According to rev-vdW-DF2, the reaction Rh(Me-amd)(CO)2* → Rh(CO)2* + Me-amd* on Rh(111) precovered with 10.2 H per nm² (1.57 nm² cell, Me-amd: N,N'-dimethylacetamidinate) (remark: the barrier may be far too high, as the path may not begin at the reactant's lowest pose; DFT didn't follow the whole path) has a Rh-N distance in the transition state (breaking bond) of 2.07 Å, a magnitude of the transition state's imaginary frequency (rigid slab) of 52 cm-1, a net Bader charge on the adsorbate in the transition state of -0.40 e and a zero-point correction to the forward barrier of -0.02 eV.